Simulation summary

When Ba2SeS3 (space group P1, no. 1) is calculated with PBE, the mh* (harmonic average over directions) is 1.316 m₀, the shear modulus (VRH average) is 13.23 GPa, the polycrystalline Young's modulus (Hill) is 35.10 GPa, the largest normal-mode wavenumber at the simulation cell's Brillouin-zone center is 454.5 cm-1, the formation energy referenced to the C2/c phases of BaS2 and BaSe2 is 10.44 meV per atom and the Voigt-Reuss-Hill Poisson ratio ν_VRH is 0.326.
We ran HSE06 on a (100)-oriented surface of GeSc2Te4 (space group I-4m2, no. 119) (11.7 Å thick) and found that its valence band maximum below the vacuum level is 5.06 eV.
We ran HSE06@PBE on a (010)-oriented surface of BiNaS2 (space group Fdd2, no. 43) (11.6 Å thick) and found that its electron affinity is 3.80 eV.
We ran HSE06+D3(BJ) on copper on the zinc site in ZnCdMgO3 (space group P3m1, no. 156) (substitution level 1/4) and found that its theoretical largest gap near EF is 2.366 eV, its theoretical gap between the highest occupied and lowest unoccupied levels is 2.366 eV, its net spin magnetic moment per cell is 1 μ_B and its maximum site-projected spin moment is 0.745 μ_B.